Calculated properties

compound & symmetry & case & method & result \\
\hline
strontium selenite (SrSeO$_{3}$) & P2$_{1}$/m, No. 11 & (1 0 0) slab, d$_{slab}$ = 16.9 Å & HSE06 & E$_{vac}$ − E$_{CBM}$ 0.73 eV \\
Ti$_{2}$NbTa$_{2}$C$_{5}$ & R$\bar{3}$m, No. 166 & - & mBEEF & DOS within ~0.4 eV of E$_{F}$ 0.286 states/eV per atom \\